[transition-state theory on RPBE with r²SCAN+rVV10's prefactor] a single Zn adatom on Au(100) (remark: the same calculation in r2SCAN+rVV10 missed its lab check on barriers; the prefactor is assumed, and may be tenfold off; only a scale, as the barrier is under 3 kT): Γ_ex per path for adatom exchange with a surface atom at 250 °C = 4e+11 s⁻¹, Γ_ex per path for adatom exchange with a surface atom at 400 °C = 7.1e+11 s⁻¹
[transition-state theory on r²SCAN+rVV10] single adatom of W on Cu(111) with one quarter of its top-layer sites taken by Ge (remark: not checked against measurements; the adatom is metastable, as it's lower once it enters or rearranges the surface; functionals disagree on its spin; the added element's arrangement is assumed; the prefactor is assumed, and may be tenfold off): Γ_ex per path for adatom exchange with a surface atom at 25 °C = 1.7e+10 s⁻¹, Γ_ex per path for adatom exchange with a surface atom at 100 °C = 7.1e+10 s⁻¹, Γ_ex per path for adatom exchange with a surface atom at 250 °C = 3.8e+11 s⁻¹